{"formula": "Ni₂SbO₃", "sg": "P-1", "xc": "r²SCAN+U", "distance to the next valence band of its spin [eV]": 0.00}